Simulation summary

When Zr on Si's site next to interstitial Cu in alpha-quartz SiO2 in P3221 (in its lowest form at each charge) is calculated with r²SCAN (remark: not checked against measurements), the trace of the relaxation volume tensor for q = +2, E<sub>F</sub> at the VBM is 15.1 Å^3 and the defect relaxation volume in charge state +2 at E<sub>F</sub> = E<sub>CBM</sub> is 45.0 Å^3.

When interstitial W in monoclinic HfO2 in P21/c (net spin 0 μB at charge +6 and 1 μB at charge +5) is calculated with r²SCAN (remark: an unsure charge correction; such values missed their lab check), the emission FWHM at 0 K for electron capture in charge state +6 is 0.49 eV.